DFT results

orthorhombic LaRuGa [Pnma] was studied in r2SCAN, where its plasma frequency equals 3.06 eV, its RMS Fermi velocity equals 3.40 ×10⁵ m/s, its λ × ρ$_{0}$ equals 19.5 ×10⁻¹⁶ Ω m², its minimum plasma frequency equals 2.85 eV, its largest principal value of ω$_{p}$ equals 3.37 eV and its resistivity–mean free path product along the best axis equals 16.0 ×10⁻¹⁶ Ω m².
Within r2SCAN, tetragonal Hf$_{3}$Ni$_{12}$Sn [P4/mmm] is found to have a plasma frequency of 2.11 eV, an RMS Fermi velocity of 4.62 ×10⁵ m/s, a λ × ρ$_{0}$ of 53.7 ×10⁻¹⁶ Ω m², a minimum plasma frequency of 1.47 eV, a largest principal value of ω$_{p}$ of 2.37 eV and a resistivity–mean free path product along the best axis of 40.8 ×10⁻¹⁶ Ω m².